We ran r²SCAN on LaAgW2O8 in P-1 (remark: has imaginary modes) and found that its most imaginary phonon frequency is -16 1/cm, its largest phonon frequency in the Brillouin zone is 917 1/cm and its highest long-wavelength LO phonon frequency ω_LO is 917 1/cm.
When NaEu(CO3)2 in Pmc2_1 is calculated with r²SCAN (remark: has imaginary modes), the most imaginary phonon frequency is -39 1/cm.